Simulation summary

1. Fr4ZrSe4 (I-42m): r²SCAN+rVV10 shifted to the HSE06 gap RI at 589 nm (polarization ⊥ c) 2.16, refractive index for 589 nm light polarised parallel to the c-axis 2.17
2. K3LiBe2H8 (P-3m1): DFT-r2SCAN effective mass of conduction electrons within the a–b plane 0.74 mₑ, electron effective mass along c 0.50 mₑ
3. Y4ZnAl3 (P4/mmm): DFT-r2SCAN (remark: metallic, and in good metals electrons carry most of the heat) carrier thermal conductivity at room temperature according to the Wiedemann–Franz law 31 W/(m·K), Pugh's ductility index (B/G) 1.84, longitudinal wave speed c_L 5.05 km/s, transverse acoustic velocity 2.83 km/s, average sound velocity 3.15 km/s, Debye temperature θ_D 329 K, minimum lattice thermal conductivity κ_min 0.73 W/(m·K)
4. ZnIn2Ga3 (Cm): DFT-r2SCAN average Bader volume of Zn 16.9 Å^3, average Bader volume of In 23.3 Å^3, average Bader volume of Ga 19.6 Å^3
5. Sr8SbAs5 (I-4): r²SCAN+rVV10 heat of formation -1.30 eV atom⁻¹
6. GdIr4B4 (P42/n): DFT-r2SCAN compression modulus 249 GPa
7. Ta3W4Mo2 (P-3m1): DFT-r2SCAN unscreened intraband plasma energy 6.81 eV, minimum Drude plasma frequency over polarization directions 6.45 eV, position of the lowest plasmon resonance 15.26 eV, localised surface plasmon Q factor (−ε_1/ε_2) for 633 nm light 0.15, absorptance averaged over the solar spectrum in the opaque limit 35 %, VLT (10 nm film) 18 %
8. HfMoCr4 (F-43m): DFT-r2SCAN unscreened intraband plasma energy 4.01 eV, position of the lowest plasmon resonance 10.33 eV, absorptance averaged over the solar spectrum in the opaque limit 37 %, VLT (10 nm film) 8 %, average interband ε₂ between 800 and 2500 nm 36
9. NbRh6Zn5 (Cmmm): DFT-r2SCAN intensity reflection coefficient at 450 nm 56 %, intensity reflection coefficient at 550 nm 53 %, intensity reflection coefficient at 633 nm 53 %, intensity reflection coefficient at 650 nm 53 %
10. Sc5Au2Si2 (Cmce): DFT-r2SCAN optical absorption per unit volume of a small spherical particle in water between 400 and 700 nm 20 μm²/μm³, optical absorption per unit volume of a small spherical particle in water between 700 and 1350 nm 6.6 μm²/μm³
11. Sc4HfCu5 (P4/mmm): DFT-r2SCAN scandium 3d density of states at the Fermi energy per eV per scandium atom 0.78, hafnium 5d density of states at the Fermi energy per eV per hafnium atom 1.16, copper 3d density of states at the Fermi energy per eV per copper atom 0.12
12. Ba2Cu2ThTe5 (C2/m): DFT-HSE06 calculated smallest direct band-gap energy E_g,dir 0.89 eV, calculated SOC-corrected band gap 0.51 eV, calculated smallest same-k valence-to-conduction gap with SOC 0.82 eV
13. Ag6Ga5 (C2/m): DFT-r2SCAN intraband plasma frequency 6.30 eV, Fermi-surface rms average of v_F 9.33 ×10⁵ m/s, ρ_0 × λ 12.4 ×10⁻¹⁶ Ω m², lowest plasma frequency ω_p 4.86 eV, largest intraband plasma frequency 6.97 eV, resistivity–mean free path product along the best axis 10.4 ×10⁻¹⁶ Ω m²
14. Fe3CoAs4 (Pm): DFT-r2SCAN net magnetization 0.00 μB per atom
15. V5Ir4Pd (P4/mmm): DFT-r2SCAN average Bader volume of V 9.5 Å^3, average Bader volume of Ir 18.1 Å^3, average Bader volume of Pd 17.8 Å^3
16. Rh2SiSb (P21/m): DFT-r2SCAN heat of formation -0.65 eV atom⁻¹
17. Ir2In3 (Immm): DFT-r2SCAN ε_2 at 3 eV excluding the intraband (Drude) term 8.2, ε_2 at 5 eV excluding the intraband (Drude) term 15
18. Bi4SeS5 (C2/m): r²SCAN+rVV10 shifted to the HSE06 gap refractive index n (λ → ∞) 3.90, clamped-ion dielectric permittivity ε(∞) 15.2, RI at 589 nm 4.41, birefringence in the long-wavelength limit 0.500, Δn at 589 nm 0.381, direct absorption edge (α = 1 μm⁻¹) 1.21 eV
19. Nb5Ga2As (I4/mcm): DFT-r2SCAN intensity reflection coefficient at 450 nm 50 %, intensity reflection coefficient at 550 nm 51 %, intensity reflection coefficient at 633 nm 52 %, intensity reflection coefficient at 650 nm 52 %
20. ScPtZn4 (P6/mmm): DFT-r2SCAN heat of formation -0.50 eV atom⁻¹
21. La2GeWO8 (I-4): DFT-r2SCAN calculated band gap E_g 3.54 eV
22. CuSbS3 (R-3): r²SCAN+rVV10 number of electrons in occupied 3d states per Cu atom 9.7, mean energy of the filled copper 3d states measured from the valence band edge -1.96 eV, number of electrons in occupied 5s states per Sb atom 1.5, mean energy of the filled antimony 5s states measured from the valence band edge -10.41 eV, number of electrons in occupied 5p states per Sb atom 2.5, number of electrons in occupied 3p states per S atom 4.6
23. GdZnSbO (P4/nmm): DFT-r2SCAN magnitude of C_Q(Zn) 2.51 MHz, frequency of the uppermost Zn NQR line 0.752 MHz, principal component of the electric field gradient at the antimony site 6.66 ×10²¹ V/m², electric field gradient asymmetry η at the antimony nucleus 0.00, magnitude of C_Q(Sb) 87.4 MHz, frequency of the uppermost Sb NQR line 26.2 MHz
24. Sr2InTeS5 (Cmc21): r²SCAN+rVV10 average Bader volume of Sr 19.2 Å^3, average Bader volume of In 17.8 Å^3, average Bader volume of Te 23.3 Å^3, average Bader volume of S 29.2 Å^3
25. Rb3Ac3HfO8 (R-3m): DFT-r2SCAN heat of formation -2.94 eV atom⁻¹
26. La8Ir5Pt (I-4): DFT-r2SCAN average Bader charge of La 1.36 e, average Bader charge of Ir -1.84 e, average Bader charge of Pt -1.65 e
27. ZrCu (P21/m): DFT-r2SCAN stiffness matrix element C44 64.9 GPa, stiffness matrix element C55 23.5 GPa, stiffness matrix element C66 55.9 GPa, stiffness matrix element C15 -10.7 GPa, stiffness matrix element C25 -10.9 GPa, stiffness matrix element C35 22.1 GPa
28. Ba2Cu2VF12 (P-1): r²SCAN+U stiffness matrix element C44 30.6 GPa, stiffness matrix element C55 32.8 GPa, stiffness matrix element C66 23.6 GPa, stiffness matrix element C14 -0.7 GPa, stiffness matrix element C15 11.6 GPa, stiffness matrix element C16 -4.0 GPa
29. MnSb2N4H8S4 (C2/c): DFT-HSE06 calculated smallest direct band-gap energy E_g,dir 1.99 eV, calculated SOC-corrected band gap 1.96 eV
30. KNaSe (Pnma): r²SCAN+rVV10 density of states effective mass for electrons 0.26 mₑ, effective DOS N_c (T = 300 K) 3.4e+18 cm^-3, energy distance from the lowest conduction band to the next 1.45 eV, hole effective mass m_p* 2.3 mₑ, hole DOS mass m_dh 2.6 mₑ, effective density of states in the valence band at room temperature 1.1e+20 cm^-3
31. BaCaPtGa (Amm2): DFT-r2SCAN intraband plasma frequency 3.58 eV, Fermi-surface rms average of v_F 5.15 ×10⁵ m/s, ρ_0 × λ 20.9 ×10⁻¹⁶ Ω m², lowest plasma frequency ω_p 2.30 eV, largest intraband plasma frequency 4.63 eV, resistivity–mean free path product along the best axis 12.8 ×10⁻¹⁶ Ω m²
32. Rb5PuO6 (C2/m): DFT-r2SCAN mean atomic volume 20.3 Å³/atom